- rearranged, initially bare m-HfO2(001) slab with O replaced at an areal density of 2.8 nm⁻² by 2 Cl per O, simulation cell with a 1.05 nm² cross-section parallel to the surface: r2SCAN+rVV10 (remark: a rebuilt layer, which a real surface needn't reach) shift of the vacuum level from the unmodified surface (against the potential deep in the slab) 0.10 eV
- HF-modified AlN(0001) (4.0 HF adsorbed per nm², top Al initially 75% NH2-capped and 25% NH3-capped), simulation cell with a 1.00 nm² cross-section parallel to the surface: r2SCAN+rVV10 (remark: the polar slab has an unscreened field) shift of the vacuum level from the unmodified surface (against the potential deep in the slab) 0.59 eV
- initially bare anatase TiO2(101), after adsorbing 1.7 HF per nm², 1.16 nm² cell: rev-vdW-DF2//r2SCAN+rVV10 shift of the vacuum level from the unmodified surface (against the potential deep in the slab) 0.06 eV
- initially bare Si(111), with adatoms and rest atoms (2×2), after adsorbing 7.8 H per nm², 1.53 nm² cell: HSE06//r2SCAN+rVV10 (remark: a rebuilt layer, which a real surface needn't reach; r2SCAN+rVV10 missed its lab check on level shifts) shift of the vacuum level from the unmodified surface (against the potential deep in the slab) -0.22 eV
- La2O3 (0001) facet (hexagonal phase, hydroxylated with OH, rearranged) after an areal HF uptake of 0.8 nm⁻², simulation cell with a 1.20 nm² cross-section parallel to the surface: HSE06//r2SCAN+rVV10 (remark: a rebuilt layer, which a real surface needn't reach) shift of the vacuum level from the unmodified surface (against the potential deep in the slab) 0.08 eV
- fluorine-terminated rutile SnO2(110) (terminal F: 4.7 nm⁻², bridging F: 4.7 nm⁻²) after O → 2 F substitution at 2.3 sites/nm², simulation cell with a 1.29 nm² cross-section parallel to the surface: RPBE//r2SCAN+rVV10 (remark: a rebuilt layer, which a real surface needn't reach; sensitive to the slab's thickness) shift of the vacuum level from the unmodified surface (against the potential deep in the slab) 0.34 eV
- monolayer MoS2, after replacing 2.9 S per nm² by Cl, 1.40 nm² cell: r2SCAN+rVV10 shift of the vacuum level from the unmodified surface (against the potential deep in the slab) -0.13 eV
- hydroxylated α-Al2O3(0001) (15.3 nm⁻² bridging OH) with 0.7 nm⁻² of the OH exchanged for Br, simulation cell with a 1.37 nm² cross-section parallel to the surface: r2SCAN+rVV10 shift of the vacuum level from the unmodified surface (against the potential deep in the slab) 1.03 eV
- initially bare Si0.5Ge0.5(100), with buckled dimers (p(2×2)), after adsorbing 6.5 HCl per nm², simulation cell with a 1.23 nm² cross-section parallel to the surface: HSE06//r2SCAN+rVV10 (remark: a rebuilt layer, which a real surface needn't reach; one random arrangement of the alloy; r2SCAN+rVV10 missed its lab check on level shifts) shift of the vacuum level from the unmodified surface (against the potential deep in the slab) 0.42 eV
- fluorinated MgO(111), with 13.1 bridging F per nm², after replacing 1.1 O per nm² by 2 F each, 0.92 nm² cell: rev-vdW-DF2//r2SCAN+rVV10 (remark: a rebuilt layer, which a real surface needn't reach) shift of the vacuum level from the unmodified surface (against the potential deep in the slab) 1.19 eV
- initially bare β-Si3N4(10-10) surface after substitution of 3 F for each of 0.8 N atoms per nm², simulation cell with a 1.32 nm² cross-section parallel to the surface: r2SCAN+rVV10 (remark: a rebuilt layer, which a real surface needn't reach) shift of the vacuum level from the unmodified surface (against the potential deep in the slab) 0.17 eV
- rearranged amorphous SiO2 with free OH groups after adsorption of 2.8 HCl/nm², simulation cell with a 1.45 nm² cross-section parallel to the surface: rev-vdW-DF2//r2SCAN+rVV10 (remark: a rebuilt layer, which a real surface needn't reach; one patch of a glass that a learned potential made) shift of the vacuum level from the unmodified surface (against the potential deep in the slab) 0.42 eV
- a rearranged form of amorphous InGaZnO4 with OH, after replacing 5.2 OH per nm² by Br, 1.16 nm² cell: RPBE//r2SCAN+rVV10 (remark: a rebuilt layer, which a real surface needn't reach; one patch of a glass that a learned potential made) shift of the vacuum level from the unmodified surface (against the potential deep in the slab) 0.96 eV
- hydroxylated bixbyite In2O3 (111) surface, bridging OH density 3.4 nm⁻², following replacement of 1.1 OH nm⁻² by F, simulation cell with a 1.78 nm² cross-section parallel to the surface: r2SCAN+rVV10 shift of the vacuum level from the unmodified surface (against the potential deep in the slab) 0.51 eV
- HCl-dosed m-ZrO2(-111), initially clean, at an uptake of 6.8 HCl nm⁻², simulation cell with a 1.33 nm² cross-section parallel to the surface: RPBE//r2SCAN+rVV10 (remark: a rebuilt layer, which a real surface needn't reach) shift of the vacuum level from the unmodified surface (against the potential deep in the slab) 1.62 eV
- otherwise bare Y2O3(111) slab in the bixbyite structure carrying 6.2 adsorbed HCl per nm², simulation cell with a 1.94 nm² cross-section parallel to the surface: RPBE//r2SCAN+rVV10 (remark: a rebuilt layer, which a real surface needn't reach) shift of the vacuum level from the unmodified surface (against the potential deep in the slab) 1.04 eV